First-principles data

Within PBEsol on HSE06 geometries, a tin–hydrogen defect pair (Sn_Si–H_i) in Si (charge 0, spin 1/2, about C3v symmetry, nucleus: Si with 3 Si at 2.34 to 2.35 Å and 1 Sn at 2.55 Å, 2.55 Å from the atom with the most spin, mean of 3 alike) (remark: this charge is never the stable one; sensitive to the k-mesh; the isotropic part lacks core polarization) is found to have a ²⁹Si Fermi contact term of -2.76 MHz and a b(²⁹Si) (A∥ = a + 2b) of -3.30 MHz.
A carbon–hydrogen defect pair (C_Si–H_i) in α-quartz SiO2 (charge 0, spin 1/2, about C1 symmetry, nucleus: Si with 4 O at 1.60 to 1.61 Å, 2.93 Å from the atom with the most spin) was studied in r²SCAN on HSE06 geometries (remark: this charge is never the stable one; the isotropic part lacks core polarization), where its ²⁹Si Fermi contact term equals -16.4 MHz and its b(²⁹Si) (A∥ = a + 2b) equals -2.40 MHz.
Within r²SCAN on HSE06 geometries, a substitutional carbon impurity at the nitrogen site (C_N) in Si2N2O [Cmc21] (charge 0, spin 1/2, about C1 symmetry, nucleus: Si with 1 O at 1.62 Å and 3 N at 1.72 to 1.73 Å, 4.44 Å from the atom with the most spin) (remark: the isotropic part lacks core polarization) is found to have a ²⁹Si Fermi contact term of -6.60 MHz and a b(²⁹Si) (A∥ = a + 2b) of -0.86 MHz.
A phosphorus–vacancy defect pair (P_Si–V_Si) in 4H-SiC [P63mc] (4H polytype, charge -2, spin 1/2, on the hexagonal site of Si and the quasi-cubic site of Si, about C1 symmetry, nucleus: Si with 4 C at 1.83 to 1.91 Å, 1.83 Å from the atom with the most spin, the higher in isotropic coupling's size of 2 such) was studied in DFT-HSE06 (remark: the isotropic part lacks core polarization), where its ²⁹Si Fermi contact term equals 30.8 MHz and its b(²⁹Si) (A∥ = a + 2b) equals 1.14 MHz.
A germanium–silicon divacancy (V_Ge–V_Si) in zincblende SiGe (an ordered alloy, charge -3, spin 1/2, about C1 symmetry, nucleus: Si with 3 Ge at 2.41 to 2.51 Å, 5.55 Å from the atom with the most spin) was studied in DFT-HSE06 (remark: sensitive to the k-mesh; rough, as it's sensitive to the k-mesh; the isotropic part lacks core polarization), where its ²⁹Si Fermi contact term equals 59.5 MHz and its b(²⁹Si) (A∥ = a + 2b) equals 1.90 MHz.
A substitutional platinum impurity at the silicon site (Pt_Si) in β-Si3N4 (charge +1, spin 1/2, about Cs symmetry, nucleus: Si with 4 N at 1.72 to 1.75 Å, 2.98 Å from the atom with the most spin, mean of 2 alike) was studied in DFT-HSE06 (remark: the isotropic part lacks core polarization), where its ²⁹Si Fermi contact term equals -6.02 MHz and its b(²⁹Si) (A∥ = a + 2b) equals -0.83 MHz.
Within DFT-HSE06, a substitutional aluminum impurity at the silicon site (Al_Si) in zircon-type HfSiO4 (charge +1, spin 1, about C2 symmetry, nucleus: Si with 4 O at 1.62 to 1.63 Å, 3.27 Å from the atom with the most spin, mean of 2 alike) (remark: a lower, rearranged state exists; the isotropic part lacks core polarization) is found to have a ²⁹Si Fermi contact term of 1.83 MHz and a b(²⁹Si) (A∥ = a + 2b) of -0.21 MHz.
Within DFT-HSE06, a substitutional silicon impurity at the hafnium site (Si_Hf) in HfZrO4 [Pc] (polar orthorhombic phase, Hf and Zr in alternate (001) planes, charge +1, spin 1/2, about C1 symmetry, nucleus: Si with 4 O at 1.62 to 1.70 Å and 1 Zr at 2.94 Å, part of the defect, 3.3 Å from the atom with the most spin) (remark: the isotropic part lacks core polarization) is found to have a ²⁹Si Fermi contact term of 0.56 MHz and a b(²⁹Si) (A∥ = a + 2b) of -0.35 MHz.
A silicon–oxygen defect pair (Si_Hf–O_i) in m-HfO2 (charge -1, spin 1/2, about C1 symmetry, nucleus: Si with 4 O at 1.63 to 1.66 Å, part of the defect, 3.09 Å from the atom with the most spin) was studied in PBEsol on HSE06 geometries (remark: this charge is never the stable one; the isotropic part lacks core polarization), where its ²⁹Si Fermi contact term equals 3.24 MHz and its b(²⁹Si) (A∥ = a + 2b) equals -2.34 MHz.